Calculated properties

| compound | symmetry | case | method | remark | result |
|---|---|---|---|---|---|
| InGa3NP2As | Pmm2 | -1.5% biaxial strain in the (001) plane | hybrid DFT (HSE06) | - | computed minimum direct energy gap 0.644 eV |
| CdZn$_5$Se$_6$ | P3m1, #156 | - | DFT (r2SCAN) | - | ΔE$_f$ -0.81 eV atom⁻¹ |
| ZnGa$_4$P$_4$S | R3m, #160 | - | vdW-DF2 | - | V/N 22.2 Å^3/atom |
| AlBP$_2$ | P3m1, #156 | +1.5% uniaxial strain along [1-100] | DFT (r2SCAN) | - | lowest q = 0 optical phonon frequency ν$_{opt}$ (minus sign if imaginary) 137.8 cm-1; mean κ$_{lat}$ (T = 300 K) 50.83 W/m-K; in-plane (⊥ c) lattice thermal conductivity at 300 K 50.88 W/m-K; κ$_{ph}$ ∥ c at 300 K 50.71 W/m-K; isotropic average of the lattice thermal conductivity tensor at 300 K in the absence of isotopic disorder 51.46 W/m-K |
| InGa$_6$As$_7$ | I$\bar{4}$m2, #119 | - | DFT (r2SCAN) | - | V/N 23.5 Å^3/atom |
| AlSeCl$_7$ | P1, #1 | at 8 GPa | rVV10 | - | lowest q = 0 optical phonon frequency ν$_{opt}$ (minus sign if imaginary) 73.57 cm-1 |
| CaCuZn | Imma, #74 | - | PET-OMAD-S (machine-learned potential) | - | V/N 17.8 Å^3/atom |
| hcp Ni | - | +4.5% shear strain between [1-100] and [11-20] | DFT (r2SCAN) | - | lowest q = 0 optical phonon frequency ν$_{opt}$ (minus sign if imaginary) 101.2 cm-1 |
| Y$_4$Ir$_3$Pd | P4/mmm, #123 | - | hybrid DFT (HSE06) | without LO-TO splitting | highest phonon wavenumber at q = 0 (without LO–TO splitting) 219 cm-1 |
| Ba$_2$HfZrSi$_2$O$_{10}$ | P$\bar{1}$, #2 | - | MACE-MPA-0 (machine-learned potential) | - | ΔE$_f$ -3.28 eV atom⁻¹ |
| Mg2Hf2Pd | I4/mmm | - | optB88-vdW | - | V/N 20.3 Å^3/atom |
| La2Ge2Se | R-3m | - | PET-OMAD-S (machine-learned potential) | - | lowest q = 0 optical phonon frequency ν$_{opt}$ (minus sign if imaginary) 80.69 cm-1 |